DFT results

r²SCAN-D4//ωB97X-D3(BJ) run on gas-phase dissociation BMeBr → BMe + Br (remark: not checked against measurements) finished: bond dissociation energy at 0 K = 3.77 eV
rev-vdW-DF2 run on SiMe2(NMe2)2 adsorbed on Mo(110), with half a layer of O in threefold hollows (2×1), coverage 0.89 per nm², intact finished: shortest bond from adsorbate N to surface Mo = 2.37 Å
rev-vdW-DF2//r²SCAN+rVV10 run on AlCl3 adsorbed on α-quartz SiO2(10-10) with 7.6 vicinal silanols per nm², coverage 0.76 per nm², intact (remark: the same calculation in r2SCAN+rVV10 missed its lab check; counts from the monomer, though the vapour can be largely dimers) finished: adsorption energy (negative if bound) = -1.54 eV
DFT-r2SCAN run on polar o-ZrO2 with 6.25% of the cations replaced by Ce, (001) film at -3% biaxial strain, one quasi-random Zr30Ce2O64 cell, uniform polarization reversal with oxygen crossing the cation planes, through Pbcm (remark: the same calculation in r2SCAN+rVV10 missed its lab check; real films switch at far lower fields) finished: intrinsic coercive field from the path's steepest slope (forward) = 15.0 MV/cm, intrinsic coercive field from the path's steepest slope (backward) = 14.9 MV/cm
rev-vdW-DF2 run on pseudomorphic Mo on Al(100) (remark: the same calculation in r2SCAN+rVV10 missed its lab check on wetting; a layer relaxed to another structure in this method) finished: energy per atom to add monolayer 2 from the unstrained bulk metal = 0.40 eV, energy per atom to add monolayer 3 from the unstrained bulk metal = 0.28 eV
ωB97M(2)//PBE0-D3(BJ) run on the gas-phase reaction In(OEt) → In(OH) + C2H4 (remark: not checked against measurements) finished: activation enthalpy at 298 K (one step) = 257.8 kJ/mol
one-shot HSE06 on r²SCAN+rVV10 orbitals and geometries run on M-phase (P21/c) HfO2 (011) film with 8 layers of metal ions and vacuum on both sides, with 1 H2O taken up on each face per 37 Å² cell (remark: not checked against measurements) finished: energy relative to the bulk monoclinic (P21/c) phase and free H2O at 0 K = 189.8 meV per cation
r²SCAN+rVV10 run on HfO2:La,Ta (3.12 and 3.12 cat%, respectively) in the monoclinic P21/c phase, stress-free, one quasi-random Hf30LaTaO64 cell finished: monoclinic angle = 99.0 degrees, volume per cation site = 34.50 Å³